{"compound": "InSeO3Cl", "space_group": "P21/m", "method": "DFT-PBEsol", "mean distance from the Cl site to its 2 nearest neighbours [Å]": 2.547}